Calculated properties

formula; space group; case; method; remark; result
Si; -; Se on a lattice site complexed with Te on a lattice site, charge +1, spin 1/2, about C3v symmetry, nucleus: Si with 4 Si at 2.35 to 2.36 Å, 3.87 Å from the atom with the most spin, mean of 3 alike; HSE06 hybrid DFT; "probably depends on the cell's size; sensitive to the k-mesh"; "spin density integrated over the atom's Voronoi cell 0.010 electrons; atomic s spin population ρ_s (PAW sphere) 0.002 electrons; p-projected spin magnetization within the atom's PAW sphere 0.001 electrons"
AlN; -; C replacing N complexed with Sc replacing Al, charge 0, spin 1/2, about C3v symmetry, nucleus: Sc with 3 N at 2.04 to 2.05 Å and 1 C at 2.12 Å, part of the defect, 2.12 Å from the atom with the most spin; PBEsol on HSE06 geometries; -; spin density integrated over the atom's Voronoi cell 0.133 electrons
3C-SiC; F-43m; W on Si's site, 3C polytype, charge 0, spin 1, about Td symmetry, nucleus: Si with 4 C at 1.87 to 1.89 Å, 3.12 Å from the atom with the most spin, mean of 12 alike; HSE06 hybrid DFT; -; "spin density integrated over the atom's Voronoi cell 0.022 electrons; atomic s spin population ρ_s (PAW sphere) 0.006 electrons; p-projected spin magnetization within the atom's PAW sphere 0.009 electrons; atomic d spin population ρ_d (PAW sphere) 0.001 electrons"
diamond-cubic Ge; Fd-3m; Sb on Ge's site next to a vacancy of Ge, at the measured lattice, charge -2, spin 1/2, about Cs symmetry, nucleus: Ge with 3 Ge at 2.48 to 2.53 Å, with the most spin, mean of 2 alike; HSE06 hybrid DFT; probably depends on the cell's size; "spin density integrated over the atom's Voronoi cell 0.159 electrons; atomic s spin population ρ_s (PAW sphere) 0.042 electrons; p-projected spin magnetization within the atom's PAW sphere 0.062 electrons"
alpha-Al2O3; -; N replacing O complexed with a Cu interstitial defect, charge +2, spin 1, about C1 symmetry, nucleus: Cu with 5 O at 1.93 to 2.01 Å, 1 N at 1.94 Å and 2 Al at 2.26 to 2.28 Å, part of the defect and with the most spin; PBEsol on HSE06 geometries; -; spin density integrated over the atom's Voronoi cell 0.807 electrons
ferroelectric orthorhombic HfO2; -; N replacing O complexed with Zr replacing Hf, charge 0, spin 1/2, on the O site with 3 Hf at a mean 2.10 Å, about C1 symmetry, nucleus: Hf with 1 N at 2.10 Å and 6 O at 2.11 to 2.24 Å, 2.1 Å from the atom with the most spin; DD-PBE0 on HSE06 geometries; the electron may be partly the host's own; spin density integrated over the atom's Voronoi cell -0.002 electrons
hexagonal La2O3; -; Y replacing La complexed with a vacant O site, charge -1, spin 1/2, on the O site with 6 La at a mean 2.73 Å, about C1 symmetry, nucleus: La with 7 O at 2.37 to 2.91 Å, 3.73 Å from the atom with the most spin; HSE06 hybrid DFT; "this charge is never the stable one; the defect's images may have set the spin's place"; "spin density integrated over the atom's Voronoi cell 0.078 electrons; p-projected spin magnetization within the atom's PAW sphere 0.003 electrons; atomic d spin population ρ_d (PAW sphere) 0.034 electrons; f-electron spin density integrated over the atomic PAW sphere 0.009 electrons"
cubic O3Y2; -; N replacing O complexed with a H interstitial defect, charge +1, spin 1/2, about C1 symmetry, nucleus: Y with 5 O at 2.19 to 2.34 Å, 1 N at 2.40 Å and 1 H at 2.66 Å, 2.4 Å from the atom with the most spin; r2SCAN on HSE06 geometries; this charge is never the stable one; spin density integrated over the atom's Voronoi cell -0.002 electrons